| Formula | Space group | System | Theory | Result |
|---|---|---|---|---|
| NV⁻ in diamond at (+1, −1, 0)% strain, 0.5% ¹³C | - | - | PBE (216 sites) and PyCCE | contact coupling a of ¹³C at C1 114 MHz; nuclear memories per centre 0.176; Ramsey time T2* 3.93 µs; Hahn-echo time T2 1.92 ms |
| tetragonal Ta$_{2}$B (ditantalum boride) | I4/mcm | (001) facet | r2SCAN | surface energy 3.0 J/m² |